| compound | space group | functional | calculated energy band gap [eV] |
|---|---|---|---|
| Sn5PdO12 | #10 | hybrid DFT (HSE06) | 2.62 |